DFT results

r²SCAN+rVV10 predicts that silver incorporated on the selenium sublattice (Ag_Se) (site 2 of 2) in β-selenium dioxide in Pmc21 (substitution level 1/8) has a substitution energy of 2.87 eV.

rev-vdW-DF2 gives a neutral vacancy on the nitrogen sublattice (V_N) (next to 6 Hf) in MgHf3N4 in Pm-3m (periodic cell with 32 atoms) a density of states within about 0.4 eV of the Fermi level of 0.185 states/eV per atom.

PBEsol predicts that Pd5AgZn4 in P4/mmm has a density of states within about 0.2 eV of the Fermi level of 0.235 states/eV per atom, a shear modulus (Hill average) of 56.82 GPa, a Young's modulus (Hill average) of 152.8 GPa, an elastic constant C11 of 240.1 GPa, an elastic constant C12 of 105.9 GPa and an elastic constant C13 of 149.7 GPa.

r2SCAN predicts that the (110) surface of PdNiCu in I4mm (3.7 Å film) has a work function of 4.85 eV.

HSE06 predicts that MnNi5Zn6 in Immm (remark: doubtful: it includes the strain energy of another functional's geometry) has an energy of formation of -0.20 eV/atom.

r2SCAN predicts that the BaPd2Sn2(100) surface in P4/nmm (4.7 Å slab) has a mean distance to the nearest neighbour of 2.742 Å, a distance between the film's outermost nuclei of 2.705 Å and a shortest distance between two atoms of 2.648 Å.

r²SCAN+D3(BJ) gives the YSc4AlN6(100) surface in C2/m (14.2 Å slab) an ionization energy of 3.11 eV.

optPBE-vdW gives cadmium incorporated on the tin sublattice (Cd_Sn) in IrSn in P-3m1 (substitution level 1/18) a density of states within about 0.4 eV of the Fermi level of 0.441 states/eV per atom.

PBEsol+D3(BJ) predicts that the MgZnTe2(010) surface in Pna21 (4.4 Å slab) has an ionization energy of 5.82 eV.

HSE06 predicts that NbIrPb in F-43m has a shear modulus (Hill average) of 66.29 GPa, a Young's modulus (Hill average) of 177.3 GPa, an elastic constant C11 of 271.9 GPa, an elastic constant C12 of 136.3 GPa, an elastic constant C44 of 65.33 GPa and a Poisson's ratio (Hill average) of 0.337.

PBEsol predicts that Sc2CoRh3Sn2 in Fmmm has a density of states within about 0.4 eV of the Fermi level of 0.622 states/eV per atom, a shear modulus (Hill average) of 61.10 GPa, a Young's modulus (Hill average) of 163.3 GPa, a highest zone-centre vibration of the computed cell of 270.6 cm⁻¹, an energy of mixing from ScCo2Sn and ScRh2Sn in the P4/mmm structure of 14.74 meV/atom and a Poisson's ratio (Hill average) of 0.337.

HSE06 gives a neutral C vacancy (site 2 of 3) in HfZr5C5 in P-1 (33-atom cell) a density of states within about 0.4 eV of the Fermi level of 0.250 states/eV per atom.